| Crystal | Symmetry | Theory | Remark | Result |
|---|---|---|---|---|
| BiInMoO6 | P-31c | r2SCAN + SOC | - | r2SCAN gap with the coupling 0.92 eV |
| cubic Sc12Co6Cu | Im-3, No. 204 | r2SCAN | - | states at the Fermi level 0.73 per eV per atom |
| rhombohedral Ti4Ni3Rh | R-3m, No. 166 | r2SCAN | - | permittivity at 633 nm (ε1) 3.6; permittivity at 633 nm (ε2) 9.8 |
| orthorhombic Ca4Pd | Ibam, No. 72 | r2SCAN | - | field gradient Vzz (Pd) -6.81 ×10²¹ V/m²; field gradient's asymmetry (Pd) 0.42; quadrupole coupling size (Pd) 109 MHz; highest NQR line (Pd) 31.6 MHz |
| Pd5Pt2Ga3 | C2/m | r2SCAN | - | absorption of a small sphere in water (400 to 700 nm) 17 μm²/μm³; absorption of a small sphere in water (700 to 1350 nm) 4.0 μm²/μm³ |
| monoclinic Rb12O5F2 | C2/m, No. 12 | r2SCAN+rVV10 | - | electrons per atom (filled shells, Rb 4p) 6.0; band centre from the valence band top (filled shells, Rb 4p) -11.28 eV; electrons per atom (filled shells, O 2p) 5.4; band centre from the valence band top (filled shells, O 2p) -0.42 eV; electrons per atom (filled shells, F 2p) 5.8; band centre from the valence band top (filled shells, F 2p) -4.74 eV |
| monoclinic PbEuI4 | P2/m, No. 10 | r2SCAN+rVV10 shifted to the HSE06 gap | - | refractive index at 589 nm (nearly perpendicular to the bc plane) 2.11; refractive index at 589 nm (at 4° from c) 2.16; refractive index at 589 nm (along b) 2.18 |
| Sc2MgRuC | P4/mmm | r2SCAN | - | permittivity at 633 nm (ε1) -0.49; permittivity at 633 nm (ε2) 19 |
| orthorhombic CePd2Si | Pnma, No. 62 | r2SCAN | - | states at the Fermi level per eV per atom of its element (Ce 5d) 0.52; states at the Fermi level per eV per atom of its element (Ce 4f) 1.02; states at the Fermi level per eV per atom of its element (Pd 4d) 0.17; states at the Fermi level per eV per atom of its element (Si 3p) 0.39 |
| Y2W2O7 | C2/m | r2SCAN+U | - | mean Bader basin volume (Y) 12.2 Å³; mean Bader basin volume (W) 11.8 Å³; mean Bader basin volume (O) 12.7 Å³ |
| Mn2TaSe6 | C2/m | r2SCAN+rVV10 | metallic, and in good metals electrons carry most of the heat | bulk over shear modulus 1.67; longitudinal sound speed 3.20 km/s; transverse sound speed 1.84 km/s; mean sound speed 2.05 km/s; Debye temperature 218 K; minimum lattice thermal conductivity 0.49 W/(m K) |
| tetragonal Pd4ZnIn3 | P4/mmm, No. 123 | r2SCAN | - | interband ε2 (3 eV) 8.0; interband ε2 (5 eV) 6.8 |
| Zr2PbC MAX phase | - | r2SCAN | - | nearest neighbours (Zr–C) 2.32 Å; nearest neighbours (Zr–Pb) 3.18 Å |
| hexagonal tin(II) bromide (SnBr2) | P63/m, No. 176 | r2SCAN+rVV10 | - | bulk modulus 16 GPa |
| orthorhombic Mg3Zn2Ga2 | Immm, No. 71 | r2SCAN | - | mean Bader charge (Mg) 1.54 e; mean Bader charge (Zn) -0.75 e; mean Bader charge (Ga) -1.56 e |
| monoclinic ZrTi5C3 | C2/m, No. 12 | r2SCAN | - | electrons per atom (filled shells, Zr 4d) 3.1; band centre from the Fermi level (filled shells, Zr 4d) -2.19 eV; electrons per atom (filled shells, Ti 3d) 2.8; band centre from the Fermi level (filled shells, Ti 3d) -1.75 eV; electrons per atom (filled shells, C 2p) 3.4; band centre from the Fermi level (filled shells, C 2p) -3.25 eV |